First-principles data

At the LDA level, RbPBr6 (C2/m) (+3% biaxial strain in the (001) plane) (remark: doubtful: the gap is so narrow that the bands may be crossed or inverted) shows a calculated bandgap of 0.08 eV.